When Ni diffusion in bulk fcc Cu is calculated with r2SCAN meta-GGA (remark: this method missed its lab check), the substitutional nickel energy relative to the most stable nickel state there is 0.00 eV and the E(Ni_Cu + V_Cu pair) − E(most stable Ni state there) is 1.14 eV.